Computed values

- the gas-phase dissociative ionization e⁻ + MnH(CO)5 → MnH(CO)4 + CO⁺ + 2 e⁻: ωB97M-V//ωB97X-D3(BJ) (remark: not checked against measurements) Eth (thermochemical, 0 K) 15.92 eV
- loss of F⁻ from C₂H₃F on gas-phase electron attachment to leave neutral C₂H₃, parent molecule: fluoroethylene: PBE0-D3(BJ)//ωB97X-D3(BJ) (remark: not checked against measurements) Eth (thermochemical, 0 K) 2.02 eV
- the gas-phase dissociative electron attachment e⁻ + CHCl2I → CCl2I⁻ + H: r2SCAN-D4//ωB97X-D3(BJ) (remark: not checked against measurements) Eth (thermochemical, 0 K) 1.54 eV
- electron-induced ion-pair dissociation of gaseous RuF₂(NH₂) into NH₂⁺ and RuF₂⁻: CCSD(T)//ωB97X-D3(BJ) (remark: not checked against measurements; a ground state's spin is unsure) Eth (thermochemical, 0 K) 11.18 eV
- the gas-phase dissociative ionization e⁻ + SnBrI3 → SnBrI2⁺ + I + 2 e⁻: B2GP-PLYP-D3(BJ)//ωB97X-D3(BJ) (remark: not checked against measurements) Eth (thermochemical, 0 K) 10.13 eV
- the gas-phase dissociative ionization e⁻ + Pt(CO)2(SMe2) → Pt(CO)2 + Me2S⁺ + 2 e⁻: r2SCAN-D4//ωB97X-D3(BJ) (remark: not checked against measurements) Eth (thermochemical, 0 K) 9.29 eV
- gas-phase ion-pair dissociation e⁻ + SiFBr₂ → SiFBr⁺ + Br⁻ + e⁻: B2GP-PLYP-D3(BJ)//ωB97X-D3(BJ) (remark: not checked against measurements) Eth (thermochemical, 0 K) 8.61 eV
- gas-phase dissociative electron attachment e⁻ + Si(NMe2)(OEt) → Si(NMe2)⁻ + OEt: B2GP-PLYP-D3(BJ)//ωB97X-D3(BJ) (remark: not checked against measurements; a ground state's spin is unsure; a structure keeps a stray imaginary mode) Eth (thermochemical, 0 K) 4.49 eV
- gas-phase ion-pair formation e⁻ + NsBu2 → CH3CH2CH(CH3)NC(CH3)CH2CH3⁺ + H⁻ + e⁻, parent molecule: di-sec-butylaminyl radical: PBE0-D3(BJ)//ωB97X-D3(BJ) (remark: not checked against measurements) Eth (thermochemical, 0 K) 8.45 eV
- formation of the VO(OH)₂⁺/OH⁻ ion pair in electron collisions with free VO(OH)₃ molecules: ωB97M-V//ωB97X-D3(BJ) (remark: not checked against measurements) Eth (thermochemical, 0 K) 11.11 eV
- gas-phase dissociative ionization e⁻ + Ga(SiMe3)Cl2 → Ga(SiMe3)Cl⁺ (rearranged) + Cl + 2 e⁻: ωB97M-V//ωB97X-D3(BJ) (remark: not checked against measurements) Eth (thermochemical, 0 K) 9.59 eV
- SiF₃⁻ + NH₃ channel of dissociative attachment to SiF₃(NH₃) in the gas phase: ωB97M-V//ωB97X-D3(BJ) (remark: not checked against measurements) Eth (thermochemical, 0 K) -2.08 eV
- gas-phase dissociative electron attachment e⁻ + Ge(OH)(Me-amd) → Ge(Me-amd)⁻ (rearranged) + OH, Me-amd: N,N'-dimethylacetamidinato: PBE0-D3(BJ)//ωB97X-D3(BJ) (remark: not checked against measurements) Eth (thermochemical, 0 K) 3.99 eV
- gas-phase ion-pair formation e⁻ + MoMeF3 → MoF3⁻ + CH3⁺ + e⁻: ωB97M-V//ωB97X-D3(BJ) (remark: not checked against measurements; a ground state's spin is unsure) Eth (thermochemical, 0 K) 10.80 eV
- gas-phase dissociative electron attachment e⁻ + GeCl3(OEt) → GeCl2(OEt)⁻ + Cl: PBE0-D3(BJ)//ωB97X-D3(BJ) (remark: not checked against measurements) Eth (thermochemical, 0 K) 0.42 eV
- gas-phase electron-impact dissociative ionization e + GeH₄ → GeH₃⁺ + H + 2e: ωB97M-V//ωB97X-D3(BJ) (remark: not checked against measurements) Eth (thermochemical, 0 K) 11.45 eV
- dissociative electron capture by gaseous BClI₂ to give BI₂⁻ and atomic chlorine: ωB97M-V//ωB97X-D3(BJ) (remark: not checked against measurements) Eth (thermochemical, 0 K) 3.10 eV
- gas-phase dissociative electron attachment e⁻ + TiCl3(NHtBu) → TiCl3⁻ + NHtBu: ωB97M-V//ωB97X-D3(BJ) (remark: not checked against measurements) Eth (thermochemical, 0 K) 0.98 eV
- the gas-phase dissociative ionization e⁻ + AlCl(NHtBu) → AlCl⁺ + NHtBu + 2 e⁻: PBE0-D3(BJ)//ωB97X-D3(BJ) (remark: not checked against measurements) Eth (thermochemical, 0 K) 11.40 eV
- the gas-phase dissociative ionization e⁻ + TiCpCl → TiCp + Cl⁺ + 2 e⁻: CCSD(T)//ωB97X-D3(BJ) (remark: not checked against measurements; a ground state's spin is unsure) Eth (thermochemical, 0 K) 18.41 eV
- gas-phase ion-pair formation e⁻ + GaHMeCl → GaHCl⁺ + CH3⁻ + e⁻: CCSD(T)//ωB97X-D3(BJ) (remark: not checked against measurements) Eth (thermochemical, 0 K) 10.71 eV
- the gas-phase dissociative electron attachment e⁻ + GeFI3 → GeI3 + F⁻: CCSD(T)//ωB97X-D3(BJ) (remark: not checked against measurements) Eth (thermochemical, 0 K) 1.51 eV
- gas-phase dissociative ionization e⁻ + SnCl3(NHMe) → SnCl2(NHMe) + Cl⁺ + 2 e⁻: PBE0-D3(BJ)//ωB97X-D3(BJ) (remark: not checked against measurements) Eth (thermochemical, 0 K) 16.40 eV
- gas-phase dissociative electron attachment e⁻ + Ir(chd) → Ir⁻ + chd, chd: 1,3-cyclohexadiene: PBE0-D3(BJ)//ωB97X-D3(BJ) (remark: not checked against measurements) Eth (thermochemical, 0 K) 0.95 eV
- gas-phase ion-pair formation e⁻ + As(vinyl) → As⁻ + C2H3⁺ + e⁻: B2GP-PLYP-D3(BJ)//ωB97X-D3(BJ) (remark: not checked against measurements) Eth (thermochemical, 0 K) 10.69 eV
- the gas-phase dissociative ionization e⁻ + IrCp(CO)(CNMe) → IrCp(CO)⁺ + CNMe + 2 e⁻, CNMe: methyl isocyanide: r2SCAN-D4//ωB97X-D3(BJ) (remark: not checked against measurements) Eth (thermochemical, 0 K) 10.17 eV
- gas-phase dissociative electron attachment e⁻ + BCl2(OiPr) → BCl(OiPr)⁻ (as loosely held pieces) + Cl: PBE0-D3(BJ)//ωB97X-D3(BJ) (remark: not checked against measurements) Eth (thermochemical, 0 K) 4.19 eV
- gas-phase dissociative electron attachment e⁻ + Ir(cod) → Ir⁻ + cod, cod: 1,5-cyclooctadiene: r2SCAN-D4//ωB97X-D3(BJ) (remark: not checked against measurements) Eth (thermochemical, 0 K) 1.95 eV
- gas-phase electron-impact dissociative ionization e + S₂Cl₂ → SCl⁺ + SCl + 2e, parent molecule: disulfur dichloride: CCSD(T)//ωB97X-D3(BJ) (remark: not checked against measurements) Eth (thermochemical, 0 K) 12.18 eV
- gas-phase dissociative electron attachment e⁻ + Me2NNH2 → NMe2 + NH2⁻, parent molecule: 1,1-dimethylhydrazine: CCSD(T)//ωB97X-D3(BJ) (remark: not checked against measurements) Eth (thermochemical, 0 K) 1.86 eV
- gas-phase electron-impact dissociative ionization e + SbH₂Cl → SbH₂⁺ + Cl + 2e: CCSD(T)//ωB97X-D3(BJ) (remark: not checked against measurements) Eth (thermochemical, 0 K) 11.77 eV
- gas-phase dissociative ionization e⁻ + Ni(EtCp)F → NiF + EtCp⁺ + 2 e⁻: B2GP-PLYP-D3(BJ)//ωB97X-D3(BJ) (remark: not checked against measurements; a ground state's spin is unsure) Eth (thermochemical, 0 K) 10.94 eV